Calculated properties

## FeCoSi (space group P-3m1), -1.2% biaxial strain in the (0001) plane
PBE results
magnetic moment per atom: 0.95 μB/atom

## AgCo (space group P-6m2)
PW91 results
magnetic moment per atom: 0.83 μB/atom

## PbCr2SiO6 (space group P4mm)
LDA results
magnetic moment per atom: 0.40 μB/atom

## FeCoPd (space group P3m1), +2% uniaxial strain along [0001]
PBEsol results
magnetic moment per atom: 1.56 μB/atom

## HfV3O8 (space group Pm)
PBEsol results
magnetic moment per atom: 0.25 μB/atom

## Nb2TiVO8 (space group C2/m), sheared by +1.5% between the [010] and [001] axes
PBEsol results
magnetic moment per atom: 0.20 μB/atom

## Ti3Co3Ge2Si (space group P-62m), ε_biax = +1% in the (0001) plane
SCAN results
magnetic moment per atom: 0.40 μB/atom

## B20 MnSi
LDA results
magnetic moment per atom: 0.48 μB/atom
experimental value: saturation moment per atom = 0.2 μB (magnetization measurement)

## Cs2KNi3F9 (space group P63/mmc)
r2SCAN results
magnetic moment per atom: 0.00 μB/atom

## CoPtMnNi (space group P4mm)
PBE results
magnetic moment per atom: 1.27 μB/atom

## Gd3Cu3Bi4 (space group I-43d)
PBE+U results
magnetic moment per atom: 0.00 μB/atom

## La2CoCuSb4 (space group P-4m2), -0.75% biaxial strain in the (001) plane
WC results
remark: doubtful
magnetic moment per atom: 0.14 μB/atom